Computed values

At the r²SCAN level, CsCrPuO6 (Imma) shows a Cr–O nearest-neighbor distance of 1.79 Å, a Pu–O nearest-neighbor distance of 1.95 Å and a Cs–O nearest-neighbor distance of 3.15 Å. At the r²SCAN level, Ba2Mg15Ag2 (R-3m) shows a minimum Ag–Ag interatomic distance of 2.96 Å, a minimum Mg–Mg interatomic distance of 2.99 Å and a Ba–Ag nearest-neighbor distance of 3.69 Å. At the r²SCAN level, Na2Ag(CO3)2 (P2_1/c) shows a C–O nearest-neighbor distance of 1.26 Å, an Ag–O nearest-neighbor distance of 2.12 Å and a Na–O nearest-neighbor distance of 2.36 Å. According to r²SCAN, TiRhPdZn (I-4m2) has a Rh–Zn nearest-neighbor distance of 2.66 Å, a Ti–Pd nearest-neighbor distance of 2.66 Å and a Ti–Rh nearest-neighbor distance of 2.66 Å. According to r²SCAN+rVV10, Tl6SeSF2 (P1) has a Tl–F nearest-neighbor distance of 2.54 Å, a Tl–S nearest-neighbor distance of 2.87 Å and a Tl–Se nearest-neighbor distance of 2.97 Å. At the r²SCAN level, LiBa2AgO4 (P4/mmm) shows an Ag–O nearest-neighbor distance of 2.03 Å, a Li–O nearest-neighbor distance of 2.12 Å and a Ba–O nearest-neighbor distance of 2.78 Å. At the r²SCAN+U+rVV10 level, TlSrMnCl5 (C2/c) shows a Mn–Cl nearest-neighbor distance of 2.37 Å, a Sr–Cl nearest-neighbor distance of 2.78 Å and a Tl–Cl nearest-neighbor distance of 3.01 Å. According to r²SCAN, MnPd5Au6 (Cmmm) has a Pd–Au nearest-neighbor distance of 2.79 Å, a Mn–Au nearest-neighbor distance of 2.82 Å and a Mn–Pd nearest-neighbor distance of 2.82 Å. According to r²SCAN, Hf3Ti2Bi4 (C2/m) has a minimum Ti–Ti interatomic distance of 2.78 Å, a Ti–Bi nearest-neighbor distance of 2.88 Å and a Hf–Bi nearest-neighbor distance of 2.97 Å. According to r²SCAN, Ti2V2C3 (C2/m) has a V–C nearest-neighbor distance of 1.99 Å and a Ti–C nearest-neighbor distance of 2.09 Å. At the r²SCAN level, Y2Ni4RuGa3 (P-4m2) shows a Ni–Ga nearest-neighbor distance of 2.37 Å, a Ni–Ru nearest-neighbor distance of 2.42 Å and an Y–Ni nearest-neighbor distance of 2.99 Å. According to r²SCAN+U, CuZnNiF6 (P42nm) has a Cu–F nearest-neighbor distance of 1.93 Å, a Ni–F nearest-neighbor distance of 1.96 Å and a Zn–F nearest-neighbor distance of 1.97 Å. According to r²SCAN+rVV10, C11H12N4O3S (P-1) has a C–S nearest-neighbor distance of 1.77 Å. At the r²SCAN+rVV10 level, K3ScSb2Se6 (C2/m) shows a Sc–Se nearest-neighbor distance of 2.75 Å, a Sb–Se nearest-neighbor distance of 2.88 Å and a K–Se nearest-neighbor distance of 3.23 Å. According to r²SCAN, CaFe5As3 (P2_1/m) has a Fe–As nearest-neighbor distance of 2.40 Å and a Ca–As nearest-neighbor distance of 2.90 Å. According to r²SCAN, TaV5S2 (Immm) has a V–S nearest-neighbor distance of 2.34 Å and a Ta–V nearest-neighbor distance of 2.70 Å.